Computed values

[rev-vdW-DF2] Sn substituting for one Si atom 0.6 Å below the Si-terminated (10-11) surface of MoSi2 in its hexagonal form: Sn z-coordinate relative to the top atoms of the clean slab (positive towards vacuum) = 0.02 Å, off-site displacement of Sn = 0.60 Å, nearest-neighbor Sn–Si distance = 2.74 Å, nearest-neighbor Sn–Mo distance = 2.85 Å, net charge on tin (Bader partitioning) = 0.20 e, Δr_max (host atoms) = 0.12 Å